{"compound": "Ti₃NbCu₂Al₆", "space_group": "R3m, rhombohedral", "method": "r²SCAN", "ρ [g cm⁻³]": 4.833, "avg. NN distance rNN [angstrom]": 2.616, "unit-cell parameter a [angstrom]": 5.124, "c-axis length [angstrom]": 23.82, "average distance d_avg from Nb to the 16 nearest atoms [angstrom]": 2.983, "average distance d_avg from Ti to the 16 nearest atoms [angstrom]": 2.988}
{"compound": "Hf₆NiAl₂", "space_group": "P6̄2m, hexagonal", "method": "PET-OMat-S (machine-learned potential)", "cell volume per atom [A^3/atom]": 19.6}
{"compound": "Sr₂ZnIn₃", "space_group": "Cm, monoclinic", "method": "PBEsol", "cell volume per atom [A^3/atom]": 27.1}
{"compound": "KLaCs₂I₆", "space_group": "R3, rhombohedral", "system": "cell parameters taken from KLaTl₂I₆", "method": "PBEsol", "remark": "without LO-TO splitting", "highest Γ-point phonon frequency [cm^-1]": 161}
{"compound": "CsYIn₂Br₆", "space_group": "R3, rhombohedral", "method": "HSE06", "calculated band gap Eg [eV]": 3.56}
{"compound": "CoFeO₃", "space_group": "R3c, rhombohedral", "method": "r²SCAN", "remark": "doubtful", "formation energy from the elements [eV/atom]": -1.43}
{"compound": "Ba₂GeO₄", "space_group": "I4/mmm, tetragonal", "system": "uniaxially strained by -1% along [001]", "method": "PBEsol", "cell volume per atom [A^3/atom]": 14.5}
{"compound": "Ga₄N₃P", "space_group": "P3m1, trigonal", "method": "GFN1-xTB (tight binding)", "remark": "without LO-TO splitting", "highest Γ-point phonon frequency [cm^-1]": 464}